Computed values

formula, space group, system, theory, longest center-to-vertex distance in the N coordination polyhedron [Å], perpendicular strain ε⊥ along the (010) normal [%]
Al2AsN, "Cm, #8", "(010) biaxial strain, ε = -0.5%", r²SCAN, 2.052, 0.330